tetragonal (P42/nmc) Hf0.5Zr0.5O2 with Sc on 6.25% of the cation sites and compensating vacancies on 1.56% of the O sites, clamped to the polar phase's (111) plane at 0% biaxial strain, in its own lowest orientation, one quasi-random Hf15Zr15Sc2O63 cell by r²SCAN+rVV10 -> average effective coordination number of Sc 6.3, mean bond length at Sc sites 2.149 Å, average effective coordination number of Hf 6.6, mean bond length at Hf sites 2.134 Å, average effective coordination number of Zr 6.7, mean bond length at Zr sites 2.158 Å
Sc-doped monoclinic ZrO2 (P21/c) with Sc on 6.25% of cation sites and charge-compensating vacancies on 1.56% of O sites, clamped to the polar phase's (001) plane at +3% biaxial strain, in its own lowest orientation, one quasi-random Zr30Sc2O63 cell by r²SCAN+rVV10 -> average effective coordination number of Sc 6.1, mean bond length at Sc sites 2.134 Å, average effective coordination number of Zr 6.6, mean bond length at Zr sites 2.143 Å, average effective coordination number of O 3.4, mean bond length at O sites 2.145 Å
perovskite-structured GdScO3, (001) film at -1% biaxial strain, space group P21/m by r²SCAN+rVV10 (remark: not checked against measurements) -> effective CN of Sc atoms 6, largest deviation of Sc from its ideal lattice site 0.00 Å, largest deviation of O from its ideal lattice site 0.74 Å
Sc-doped monoclinic HfO2 (P21/c) with Sc on 6.25% of cation sites and charge-compensating vacancies on 1.56% of O sites, clamped to the polar phase's (001) plane at +3% biaxial strain, in its own lowest orientation, one quasi-random Hf30Sc2O63 cell by r²SCAN+rVV10 -> average effective coordination number of Sc 6.0, mean bond length at Sc sites 2.130 Å, average effective coordination number of Hf 6.6, mean bond length at Hf sites 2.128 Å, average effective coordination number of O 3.4, mean bond length at O sites 2.130 Å